Calculated properties

HISS + one-dimensional multiphonon theory with HSE06 coupling run on rutile germanium oxide, substitutional chromium impurity at the germanium site, μ_tot(q = 0) = 2 μB, μ_tot(q = -1) = 3 μB (remark: other routes probably dominate; such values missed their lab check badly, and real capture can be far faster) finished: direct multiphonon capture cross-section at 300 K (hole capture at charge -1) = 2.4e-15 cm²
r2SCAN-D4//ωB97X-D3(BJ) run on gas-phase RuF₅ + BCl₃ ligand-exchange product complex before dissociation into RuClF₄ and BCl₂F, quartet electronic state (remark: not checked against measurements) finished: enthalpy at 298 K relative to the separated reactants = -133.1 kJ/mol
DFT (r2SCAN) run on interstitial O near the interface of amorphous HfO2 on amorphous InGaZnO4, 0.7 Å into the amorphous InGaZnO4 from interface 2, bonded to 1 Hf + 1 In + 1 O at charge +1, bonded to 2 Hf + 1 In at charge -2 (remark: one site in one model; one charge is only metastable; the glass itself may hold the carrier; the same calculation in HSE06 missed its lab check) finished: transition level above valence band of amorphous InGaZnO4 (0/-1) = 1.77 eV
RPBE run on Cu substituting for Ni at the coincidence interface of NiAl(110) with bcc Ta(110), one solute atom per 0.70 nm², matched at 2:3 surface cells, rotated by 0°, Ta strained by 0.1% and 0.1% (remark: the same calculation in r2SCAN missed its lab check; an idealized interface, with no sites tried inside the Ta; the conductor would break within itself first) finished: Rice-Wang change in the work of separation per solute atom (negative if embrittling) (solute on the Ta fracture surface) = 0.26 eV
rev-vdW-DF2 run on adsorbed cyclo-C(CH)CCCCH(O) on the (100) surface of iridium (remark: this method missed its lab check) finished: formation energy (against CH4(g), H2O(g) and H2(g)) = 8.35 eV
hybrid DFT (HSE06) run on a-In-Sn-Zn-O (In:Sn:Zn = 3:1:2) containing an H_i defect, model 5 (145 atoms/cell), Fermi level at EC, reservoir ½H₂ (remark: a learned potential made the glass; not checked against measurements) finished: formation energy at the most stable site (charge +1) = -1.51 eV, formation energy at the most stable site (charge -1, counting only the hydride at -1) = 1.19 eV
hybrid DFT (HSE06) run on 3C-gallium(III) phosphide, gallium-on-phosphorus antisite defect, charge +1, spin 3/2, about Td symmetry, nucleus: Ga with 3 P at 2.34 Å and 1 Ga at 2.54 Å, 2.54 Å from the atom with the most spin, mean of 4 alike (remark: the ground state is unsure) finished: net spin on the atom (in its Voronoi cell) = 0.226 electrons, net s spin on the atom (in its PAW sphere) = 0.017 electrons, net p spin on the atom (in its PAW sphere) = 0.163 electrons, net d spin on the atom (in its PAW sphere) = 0.025 electrons
ωB97X-D3(BJ) run on gas-phase proton-transfer reaction MoOF₄ + H₂O₂ → MoO(OOH)F₃ + HF finished: Mo-O distance (new bond in the first product) = 1.89 Å, Mo-O Mayer bond order (new bond in the first product) = 1.17, Hirshfeld charge on the Mo in the first product = 1.05 e, H-F distance (new bond in the second product) = 0.93 Å, H-F Mayer bond order (new bond in the second product) = 0.97
DFT (r2SCAN) run on MgZnO2 (Pmc21) with Zr on 6.25% of the Mg sites (1.3×10²¹ cm⁻³), ordered alloy, periodic array of neutral dopants, at the undoped r2SCAN lattice, no spin-orbit coupling (remark: the same calculation in HSE06 missed its lab check) finished: optical effective mass along a (undoped host with as many electrons in rigid bands) = 0.591 m_e, optical effective mass along b (undoped host with as many electrons in rigid bands) = 0.612 m_e, optical effective mass along c (undoped host with as many electrons in rigid bands) = 0.599 m_e
RPBE//rev-vdW-DF2 run on reaction Co(tmeda)Cl2(g) + H2O(g) → Co(s) + tmeda(g) + 1/2 O2(g) + 2 HCl(g), tmeda: tetramethylethylenediamine (remark: this method missed its lab check, putting depositions too far uphill) finished: electronic reaction energy = 2.85 eV, reaction free energy with each gas at 1 bar (200 °C) = 1.64 eV, reaction free energy with each gas at 1 bar (300 °C) = 1.44 eV, reaction free energy with each gas at 1 bar (400 °C) = 1.24 eV
LDA on r2SCAN+rVV10 geometries run on a shorted capacitor of polar (Pca21) ZrO2 (001) between Ni-ended NiSi2(001) electrodes, 8 cation planes thick, fluorite-type NiSi2 strained to fit the film, abrupt single-domain model, polarization counted from cubic fluorite (remark: the same calculation in r2SCAN+rVV10 missed its lab check; the electrode is strained by up to 5.8%; includes any change in the interface's bonding) finished: change in the electron barrier on polarization switching (pointing away from the electrode minus toward it) = -0.58 eV
HSE06-D3(BJ)//r2SCAN+rVV10 run on fluorinated β-Ga2O3(010), with 11.6 F per nm², ligand transfer F* + SiCl2(CH3)2 → Cl* + SiFCl(CH3)2, which hands Cl to a top Ga atom (originally bonded to 3 F and 2 O), 1.37 nm² cell (remark: not checked against measurements; the ligand ends on another atom; the surface is metastable, as it has a lower form) finished: reaction energy (from the separated reactants to the separated products) = -0.82 eV, desorption energy of the gaseous product = 0.38 eV
HSE06 on r2SCAN geometries run on 3C-SiC (space group F-43m) doped with 1.5×10²¹ cm⁻³ Be occupying 3.12% of the Si sites, periodically repeated neutral impurity with 3m point symmetry, at the pure host's r2SCAN lattice constants, SOC not included (remark: not checked against measurements; another form is close in energy, and other methods may prefer it; its carriers are neither clearly free nor bound) finished: shift on doping of the lowest level into which the conduction band edge splits (minority spin) = 0.086 eV, spectral weight of the lowest level into which the conduction band edge splits (minority spin) = 33 %, shift on doping of the second-lowest level into which the conduction band edge splits (minority spin) = 0.173 eV, spectral weight of the second-lowest level into which the conduction band edge splits (minority spin) = 66 %
RPBE run on Zr segregated to the coincidence interface between Cu(001) and TiN(001), one solute atom per 0.83 nm², with TiN strained 1.5% and 1.5% to fit a 13:9 surface-cell match at 33.7° rotation (remark: not checked against measurements; an idealized interface, with no sites tried inside the TiN) finished: segregation energy from a substitutional site in bulk Cu (negative if bound) (most stable site) = -1.47 eV
optB88-vdW on rev-vdW-DF2 geometries run on (111) face of bare aluminum, ordered monolayer of the phosphonic acid C6H7O3P (R-PO(OH)2 → RPO3* + H2, R = phenyl) (remark: not checked against measurements; a thicker slab binds a little more weakly; a small difference, which magnifies errors) finished: reaction energy per added molecule (on going from 3.63 to 4.15 per nm², negative if favourable) = -4.0 eV
optB88-vdW//rev-vdW-DF2 run on cyclo[C(CHO)CHCHCHCH]* → cyclo[C(CO)CHCHCHCH]* + H* on Rh(100) (remark: the same calculation in rev-vdW-DF2 missed its lab check) finished: activation barrier from the adsorbed reactant = 0.81 eV
a mean-field microkinetic model on rev-vdW-DF2 (worse than guessing on published processes) run on thermal ALD of Cu onto Cu(111) with alternating Cu(P(CH₃)₃)(acac) and H₂O pulses, precursor first, doses: 10 Pa for 2 s then 100 Pa for 10 s, with 5 s purges, acac: acetylacetonate (remark: this model missed its lab check; the model has no sink for the precursor's carbon, so any that stays limits growth; saturation is unsure, as dense layers rebuild the surface; no growth of Cu, with solid C favoured; that may be false, as this functional puts deposition too far uphill; not yet steady; a gap in growth may be false, as a full layer can jam in the model) finished: net Cu growth per cycle (200 °C) = 0.11 atoms/nm², net Cu growth per cycle (300 °C) = 0.077 atoms/nm²
DFT (PBEsol) run on polar orthorhombic (Pca21) Hf0.5Zr0.5O2 with Al on 6.25% of the cation sites, Gd on 6.25% of the cation sites and compensating vacancies on 3.12% of the O sites, stress-free, one quasi-random Hf14Zr14Al2Gd2O62 cell, uniform polarization reversal with oxygen crossing the cation planes, through Pbcm (remark: the same calculation in r2SCAN+rVV10 missed its lab check; real films switch at far lower fields) finished: intrinsic coercive field from the path's steepest slope (forward) = 15.0 MV/cm, intrinsic coercive field from the path's steepest slope (backward) = 16.6 MV/cm
one-shot HSE06 on r2SCAN+rVV10 orbitals and geometries run on a free-standing (001) film of 6 cation layers cut from monoclinic (P21/c) HfO2, 2×1 cell, bare, doped with 1 Zr for Hf per 53 Å² cell, dopants in the middle layers (remark: not checked against measurements; the k-mesh can miss a band edge) finished: ionisation energy (mean of both faces) = 8.16 eV, electron affinity (mean of both faces) = 2.79 eV, computed band gap (counting any surface states) = 5.38 eV
DFT (r2SCAN) run on Ru-substituting W at the [001] symmetric tilt Σ5 (210) grain boundary in CsCl-type RuAl, Ru substitutional site, 0.5 Å off the boundary plane, 1 solute/1.19 nm² (remark: not checked against measurements) finished: segregation energy from a substitutional site in bulk RuAl (negative if bound) = -0.41 eV
PBEsol on HSE06 geometries run on HfO2 (Pca21), Sc on Hf's site, charge +1, spin 1, about C1 symmetry, nucleus: Hf with 7 O at 2.09 to 2.22 Å, 2.14 Å from the atom with the most spin (remark: a lower, rearranged state exists; the electron may be partly the host's own) finished: net spin on the atom (in its Voronoi cell) = -0.011 electrons
DFT (r2SCAN) run on InAlP2 (P-4m2), Pb on In's site finished: distance from the Pb atom to its nearest neighbour, P (charge -1) = 2.76 Å, displacement of the Pb atom from the lattice site (charge -1) = 0.02 Å
r2SCAN+rVV10 run on perovskite (CaTiO₃)_8 containing 1 Ti-site Zn and 2 Ca-site La, stress-free P1 structure, lowest-energy arrangement identified (remark: not checked against measurements) finished: effective coordination number of La = 8.2, largest displacement of La from its ideal site = 0.18 Å, mean bond length of Ti = 1.949 Å, shortest bond of Ti = 1.842 Å, effective coordination number of Ti = 5.8, largest displacement of Ti from its ideal site = 0.13 Å
rev-vdW-DF2 run on the reaction Al(CH3CH(CH2)CH3)F* → AlF* + CH3CH(CH2)CH3* on Al-terminated D023-ZrAl3(110) (remark: this method puts whole depositions too far uphill) finished: reaction energy (each species adsorbed separately) = 0.56 eV